## barium-doped Hf0.25Zr0.75O2, monoclinic P21/c polymorph, 3.12% cation-site substitution, 1.56% of O sites vacant as compensation, zero external stress, random alloy modelled by one Zr24Hf7BaO63 SQS
r2SCAN+rVV10 results
ε_r^S (static, mean): 19.5
lowest principal static κ at fixed strain: 16.1
intermediate principal static dielectric constant (strain-clamped): 20.8
largest eigenvalue of the static dielectric tensor at fixed strain: 21.7

## Mg at the Σ19 (116) symmetric tilt grain boundary about [1-10] in bcc Mo, solute coverage of one atom per 0.61 nm²
RPBE results
remark: only its sign in r2SCAN was checked against measurements
Δ(2γ_int) per solute atom in the Rice-Wang model, solute at its most stable site on either fracture surface (negative = embrittling): -1.15 eV

## amorphous In-Ga oxide (In:Ga = 1:5), Ga atom (bonded to 4 O; 3.22 Å from the defect) at an O vacancy (charge 0; the missing O was bonded to 1 In and 2 Ga; nearest metals Ga at 1.5 Å, In at 1.8 Å, Ga at 2.3 Å, Ga at 3.2 Å and Ga at 3.4 Å)
DFT-r2SCAN results
remark: such values missed their lab check; a learned potential made the glass
nuclear quadrupole coupling constant C_Q of ⁷¹Ga: -6.8 MHz
EFG asymmetry parameter η: 0.56

## the aqueous cleavage of the Si-Br bond of SiH3-Br by HF2⁻, 3 further explicit waters, etchant at 1 mol/L, associative path
DLPNO-CCSD(T)/CBS//B3LYP-D4 plus ωB97M-V/SMD solvation results
remark: this method missed its lab check; no saddle was found, so a constrained structure stands in for it
ΔG of TS2 vs. separated reactants (Si–Br cleavage, 25 °C): -21.9 kJ/mol

## SiH2Cl2(ads) → SiHCl2(ads) + H(ads) on Mo3Si(110) (Si termination, Si precoverage 8.9 nm⁻²), lateral cell area: 1.35 nm²
harmonic transition-state theory on rev-vdW-DF2 results
remark: this method missed its lab check on clean surfaces' barriers
decadic logarithm of the forward rate coefficient in s⁻¹ at 200 °C: 8.6
decadic logarithm of the forward rate coefficient in s⁻¹ at 300 °C: 9.1
decadic logarithm of the forward rate coefficient in s⁻¹ at 400 °C: 9.4
log10(k_rev/s⁻¹) at 300 °C, per site at unit coverages: 2.5
log10 of the reaction probability per gas-surface collision at 300 °C: -2.9

## Si(100)-(2×1), with one NH2 and one H on each dimer, and every NH2 on the same side of the row, O atom (in CH2O2; bonded to C, and to Si of the surface) of reacted HCOOH (inserted into a surface Si-Si bond), coverage 0.85 per nm²
r2SCAN+rVV10 results
remark: other products may be lower
bond length d(O-C): 1.39 Å
r(O_ads–Si_surf): 1.67 Å
height above the topmost non-hydrogen atom of the adsorbate-free surface: -0.5 Å

## single Pd atom adsorbed at the B step edge (triangular microfacet) of Ti(0001)
DFT-PBEsol results
adatom energy at the step bottom relative to the terrace: -0.222 eV

## non-crystalline In-Zn oxide of metal composition In:Zn = 1:3, Zn atom (bonded to 4 O; 3.55 Å from the defect) at an O vacancy with one H 3.4 Å away (charge -1; as H on metal; the missing O was bonded to 4 Zn; the metals nearest to the vacant site are In at 1.8 Å, Zn at 1.9 Å, Zn at 1.9 Å, Zn at 2.7 Å and Zn at 3.1 Å)
HSE06 on r2SCAN geometries results
remark: such values missed their lab check; a learned potential made the glass; it may ionize in a larger cell; metals trap two of the electrons, and in HSE06 such forms are almost never as stable as charge +1
QCC C_Q for Zn-67: 25.9 MHz

## A-lanthanum sesquioxide, strontium at the lanthanum position (Sr_La)
DFT-HSE06 results
d_min(Sr–O), q = +2: 2.38 Å
displacement of Sr from the lattice site in charge state +2: 0.17 Å

## Ge(100)-(2×1), with one SH and one H on each dimer, and every SH on the same side of the row, band of the Ge-S stretch of SH bonded to Ge (2 modes per cell) at the reacting site before the step S-H* + HfCl4 → S-HfCl3* + HCl, 1.3 nm² cell
rev-vdW-DF2 results
remark: not checked against measurements
IR band intensity per simulation cell (electric field along the surface normal): 9.4 km/mol

## W_6 cluster on the clean m-WO3(001) surface, most stable isomer lying flat on the surface
r2SCAN+rVV10 results
remark: the flat form isn't level
minimum intra-cluster W-W bond length: 2.35 Å
shortest adsorbate–O(surface) distance: 1.95 Å
overall charge state of the cluster from Bader charge analysis: 4.33 e
total Hirshfeld spin moment of the cluster: 1.1 Bohr magnetons
binding energy of the cluster to the surface, relative to the free cluster in the same frozen geometry (positive if bound): 14.53 eV

## amorphous phase of In-Ga-Zn-O with 2:3:1 cation stoichiometry, O atom (bonded to 3 In; to 3 In and 1 Zn without the defect; 2.33 Å from the defect) at an O vacancy (charge +2; the missing O was bonded to 4 In; nearest metals In at 2.0 Å, In at 2.3 Å, In at 2.3 Å, In at 2.4 Å and Ga at 3.8 Å)
DFT-r2SCAN results
remark: not checked against measurements; a learned potential made the glass; includes a lasting rearrangement of the glass; without the cell's charged background, about 0.2 eV higher per unit of positive charge; with the core hole its sign may differ
initial-state O 1s core-level binding energy shift relative to the O average in the defect-free film: 0.05 eV
initial-state O 1s core-level binding energy shift relative to the same atom in the defect-free structure: 0.20 eV

## amorphous In-Ga-Zn oxide (In:Ga:Zn = 5:1:3), In atom (bonded to 5 O at 2.05 to 2.21 Å), defect-free, quenched sample 6
r2SCAN with semicore states results
remark: such values missed their lab check, which had only other elements; a learned potential made the glass
quadrupole coupling constant C_Q of ¹¹⁵In: -171 MHz

## extra O atom at an interstitial site near the amorphous SiO2/amorphous InGaZnO4 interface, 3.7 Å deep in the amorphous InGaZnO4 measured from interface #1, number of bonds: 1 to O for charge +2 e, 2 to Ga and 1 to In for charge -2 e
HISS results
remark: one site in one model; includes a wider rearrangement of the stack; the defect moves or rebonds away from this site; not converged with the cell's size; its depth differs with its charge; the same calculation in HSE06 missed its lab check
defect effective U parameter centered on charge state +1: -0.93 eV
defect effective U parameter centered on charge state -1: -0.71 eV

## a-Y2Si2O7, reaction Y-O + NH3 → Y-NH2 + H-O of one molecule with one Y-O bond, average of 3 typical bonds
PBE0-D3(BJ) on r2SCAN+rVV10 geometries results
remark: the same calculation in r2SCAN+rVV10 missed its lab check on reaction energies; a learned potential made the glass; the search is unsure in glasses with a metal; at some sites the attacked bond doesn't fully break
energy of the product minus that of the free molecule plus the empty glass: 1.56 eV

## adsorbate-free Ta (110) facet, Al atom (in CH3Al; bonded to C, and to 4 Ta of the surface) of the adsorbed product of the step AlMe2* → AlMe* + Me* (earlier: AlMe3 monomer dissociates at its bond to Me), surface concentration Γ = 0.81 nm⁻²
r2SCAN ΔSCF on r2SCAN+rVV10 geometries results
remark: its lab check passed, but had no case like this; its calibration, in a metal, may not carry over; the product may have lower forms
binding energy of the Al 2p3/2 photoemission line (zero at the Fermi level, calibrated using one measured line): 71.91 eV

## HCOOH* + F* → HCOO* + HF* over Rh(111) at an F precoverage of 9.9 per nm², lateral cell area: 1.01 nm²
rev-vdW-DF2 results
remark: this method missed its lab check on clean surfaces' barriers; only an estimate, as no saddle converged
activation energy relative to the separately adsorbed reactants: 0.55 eV

## a-GeSe, reaction Ge-Ge + NH3 → Ge-NH2 + H-Ge of one molecule with one Ge-Ge bond, at a 2.64 Å bond chosen as representative, where the Ge under attack is bound to 2 Se and 1 Ge and the departing Ge to 2 Se and 2 Ge, the latter's back bonds at 109°, 111° and 131° to the bond
transition-state theory on r2SCAN+rVV10 results
remark: not checked against measurements; a learned potential made the glass; other bonds change too; may be several orders of magnitude too high; includes a lasting rearrangement of the glass; no tunnelling or back reaction
log10 of the rate in s⁻¹, normalized per bond, at the equilibrium gas loading for 1 bar and 25 °C: -32.4

## aqueous etch step in which H2O cleaves the Ge-Ge bond of Ge(GeH3)3-GeH3 (cluster model of Ge) with assistance from NH3, 1 M etchant, +3 explicit H2O, direct reaction, no adduct formed
LC-ωPBE-D3(BJ)/SMD//B3LYP-D4 results
remark: this method missed its lab check; ωB97M-V's barriers for Ge and SiGe are far above those from measured etch rates
ΔG‡(25 °C, largest rise from reactants or any earlier minimum): 153.7 kJ/mol
log10 of the reaction rate per bond in 1/s from the Eyring equation at 25 °C with 1 M etchant: -14.1

## hafnium zirconate [Pc], vacancy-carbon pair (V_O–C_O), polar orthorhombic phase, Hf and Zr in alternate (001) planes, charge +2, at a 3-fold site of O, C1 symmetry, local vibrational mode: the only one, an asymmetric Zr-C-Hf stretch
RPBE at r2SCAN's lattice results
remark: its lab check passed, but had no case like this; may lie within the host's longitudinal optical band
harmonic wavenumber: 826 cm-1

## wurtzite AlN [P63mc], Ga on Al's site next to a vacancy of Al, charge 0, spin 3/2, about Cs symmetry, nucleus: Al with 4 N at 1.86 to 1.89 Å, 3.76 Å from the atom with the most spin, mean of 2 alike
PBEsol on HSE06 geometries results
remark: the isotropic part lacks core polarization
²⁷Al isotropic hyperfine coupling constant: -6.93 MHz
²⁷Al anisotropic hyperfine constant b (A∥ = a + 2b): 0.43 MHz

## reaction of MoOF4 with SiH2Cl2 to form MoO(SiHCl2)F3 and HF in the gas phase
ωB97M-V//ωB97X-D3(BJ) (ωB97X-V for some structures) results
remark: not checked against measurements
Δ‡H at 298 K (singlet PES, referenced to separated reactants): 199.9 kJ/mol

## Au(111) (clean surface), ordered monolayer of the carboxylic acid C13H23F3O2 (R-COOH → RCOO* + ½ H2, R = 12,12,12-trifluorododecyl), surface density 4.58 molecules per nm², 1 in each cell
rev-vdW-DF2 results
remark: this kind of calculation missed its lab check; such tilts were far too large; without the herringbone reconstruction
chain tilt angle from the surface normal: 37 deg

## anatase TiO2 with 1 Nd for Ti and 1 interstitial H in 16 formula units, lowest arrangement found, stress-free, space group Pm, the ideal anatase cell's axes a ≤ b, single domain at 0 K and fixed strain
DFT (LDA) results
remark: the same calculation in r2SCAN+rVV10 missed its lab check
ΔD/(ε_0 ΔE) along b between E = ±1 MV/cm: 46.5
electric-field-induced polarisation in the b direction under 1 MV/cm: 4.03 μC/cm2
energy-storage density W at E = 1 MV/cm (E ∥ b): 2.01 J/cm³